Simulation summary

According to DD-PBE0 on HSE06 geometries, substitutional Se next to interstitial O in diamond cubic Si (charge +1, spin 1/2, about Cs symmetry, nucleus: Si with 4 Si at 2.35 to 2.36 Å, 3.7 Å from the atom with the most spin, mean of 2 alike) (remark: probably depends on the cell's size; the isotropic part lacks core polarization) has an isotropic ²⁹Si hyperfine coupling a of -18.3 MHz and an axial ²⁹Si hyperfine coupling b (A∥ = a + 2b) of -0.87 MHz. At the HSE06 level, a Pd-on-Si substitution in 4H-SiC (4H polytype, charge +1, spin 1/2, on the hexagonal site of Si, about C3v symmetry, nucleus: Si with 4 C at 1.88 to 1.89 Å, 4.63 Å from the atom with the most spin, mean of 3 alike) (remark: the isotropic part lacks core polarization) shows an isotropic ²⁹Si hyperfine coupling a of -3.67 MHz and an axial ²⁹Si hyperfine coupling b (A∥ = a + 2b) of -0.72 MHz. At the HSE06 level, a Mg-on-Si substitution next to a P-on-Si substitution in beta-Si₃N₄ (charge +1, spin 1, about C1 symmetry, nucleus: Si with 4 N at 1.71 to 1.74 Å, 4.57 Å from the atom with the most spin) (remark: the isotropic part lacks core polarization) shows an isotropic ²⁹Si hyperfine coupling a of 12.2 MHz and an axial ²⁹Si hyperfine coupling b (A∥ = a + 2b) of 0.22 MHz.